Q: What does DFT-PBEsol give for Ru substituting for Ni in L12 NiPt3 (Pm-3m, cubic) (1 out of 8) (remark: doubtful)?
A: The substitution energy is 0.4 eV.

Q: What does DFT-PBE give for Au substituting for Cu in Al2Cu (P-3m1, trigonal) (in-plane biaxial strain of +2%, (0001) orientation (pseudocubic {111}), 1-in-9 substitution) (remark: doubtful: it includes the strain energy of another functional's geometry)?
A: The substitution energy is -0.5 eV.

Task: estimate the PET-OMAD-S (machine-learned potential) result for In substituting for Hg (site 1 of 2) in MgHg4Te5 (F222, orthorhombic) (1 out of 12).
Answer: substitution energy -0.3 eV

Task: estimate the PET-OMAD-S (machine-learned potential) result for As substituting for S (4-fold site) in AgTaS3 (Cmcm) (1 in 18).
Answer: substitution energy 1.6 eV

Task: estimate the PW91 result for Ge substituting for Ga (site 2 of 4) in Ga7P6As (Cm, monoclinic) (1 out of 14) (remark: doubtful: it includes the strain energy of another functional's geometry).
Answer: substitution energy 1.5 eV

Q: What does MACE-MPA-0 (machine-learned potential) give for Mg substituting for Na in NaCaHSiO4 (P21) (1 in 4)?
A: The substitution energy is 0.0 eV.

Q: What does DFT-PBEsol give for P substituting for Sn in antiperovskite Sr3SnO (Pm-3m) (1 in 7)?
A: The substitution energy is 0.4 eV.

Q: What does MACE-MPA-0 (machine-learned potential) give for Zn substituting for Ni in Pt3NiAl4 (R3, rhombohedral) (1 out of 4)?
A: The substitution energy is 1.0 eV.

Q: What does MACE-MPA-0 (machine-learned potential) give for S substituting for Cl in a sheet of zirconium nitride chloride (1 out of 8)?
A: The substitution energy is 1.9 eV.

Q: What does DFT-PBE give for Pb substituting for Al (4-fold site) in ScAl3C3 (P63/mmc, hexagonal) (1 out of 24)?
A: The substitution energy is 4.2 eV.

Q: What does DFT-PBEsol give for H substituting for O in ReO3-type tungsten(VI) oxide (1 out of 24) (remark: doubtful)?
A: The substitution energy is 2.6 eV.

Q: What does DFT-PBE give for S substituting for As (next to 4 In) in In3Ga3P4As2 (P3m1, trigonal) (1 out of 6)?
A: The substitution energy is -0.2 eV.

Q: What does DFT (LDA) give for Ga substituting for Al in zinc-blende AlP (F-43m) (1 in 16) (remark: doubtful: it includes the strain energy of another functional's geometry)?
A: The substitution energy is 0.4 eV.

Q: What does DFT-PBEsol give for Sn substituting for Zn (site 2 of 3) in MgZnO2 (Cm, monoclinic) (1 out of 6)?
A: The substitution energy is 1.7 eV.

Q: What does revPBE+D3(BJ) give for C substituting for N (site 3 of 8) in Si5GeN8 (Pm, monoclinic) (1 out of 16) (remark: doubtful: it includes the strain energy of another functional's geometry)?
A: The substitution energy is 3.2 eV.

Task: estimate the DFT-PBE result for Si substituting for P in Ga4AsPSb2 (Pm, monoclinic) (1 out of 4).
Answer: substitution energy 1.0 eV

Task: estimate the MACE-MPA-0 (machine-learned potential) result for O substituting for N (site 1 of 5) in YSc3AlN5 (R3m, rhombohedral) (1 out of 15).
Answer: substitution energy -3.5 eV

Task: estimate the DFT-PBE result for Pb substituting for Ga in GaAlNAs (R3m, rhombohedral) (1 out of 7) (remark: doubtful).
Answer: substitution energy 2.7 eV

Q: What does DFT-r2SCAN give for Cd substituting for Zn in wurtzite ZnS (P63mc) (1 in 18)?
A: The substitution energy is 0.5 eV.

Task: estimate the PET-OMAD-S (machine-learned potential) result for Sn substituting for Ga (site 3 of 3) in Ga3AlAs3Sb (P3m1, trigonal) (1 out of 12).
Answer: substitution energy 0.7 eV

Q: What does DFT-PBE give for S substituting for N (site 4 of 4) in Pb3Hf3N8 (Imm2, orthorhombic) (1 out of 16)?
A: The substitution energy is -1.0 eV.

Q: What does DFT (LDA) give for Ni substituting for Ag (next to 12 Ag) in LiAg7 (Fm-3m, cubic) (1 out of 28)?
A: The substitution energy is 0.6 eV.

Q: What does PET-OMat-S (machine-learned potential) give for Li substituting for Cd in D019 MgCd3 (1 out of 18)?
A: The substitution energy is -0.5 eV.

Task: estimate the MACE-MPA-0 (machine-learned potential) result for Ti substituting for Sc in MgZn2-type ScOs2 (1 out of 12).
Answer: substitution energy 0.6 eV

Q: What does PBE+D3 give for C substituting for N in In2NAs (P3m1, trigonal) (1 out of 9) (remark: doubtful: it includes the strain energy of another functional's geometry)?
A: The substitution energy is 1.5 eV.

Q: What does DFT-PBE give for Ag substituting for Ni in Hf2PtNiGe2 (P-4m2, tetragonal) (1 out of 4)?
A: The substitution energy is 2.4 eV.

Q: What does DFT-PBEsol give for In substituting for Pb (site 3 of 3) in Mg3Pb3S5Se (P3m1, trigonal) (1 out of 12) (remark: doubtful)?
A: The substitution energy is 0.5 eV.

Q: What does r2SCAN+SOC give for Zn substituting for Hg in MgHgS2 (P-4m2) (1 in 8) (remark: doubtful: it includes the strain energy of another functional's geometry)?
A: The substitution energy is -1.4 eV.

Task: estimate the TPSS result for Ag substituting for Sn in SnGeO4 (P-421m, tetragonal) (1 out of 4) (remark: doubtful: it includes the strain energy of another functional's geometry).
Answer: substitution energy 6.8 eV

Task: estimate the r2SCAN+D3(BJ)-ATM result for Ta substituting for Zr in BaSrZr2O6 (I-42m, tetragonal) (1 out of 8).
Answer: substitution energy 2.5 eV

Q: What does DFT-PBE give for Ga substituting for Hg in SrHg (Pm-3m, cubic) (1 out of 16)?
A: The substitution energy is 0.3 eV.

Task: estimate the MACE-MPA-0 (machine-learned potential) result for Si substituting for Al in copper aluminium diselenide (Amm2, orthorhombic) (1 out of 9) (remark: doubtful: it includes the strain energy of another functional's geometry).
Answer: substitution energy 1.3 eV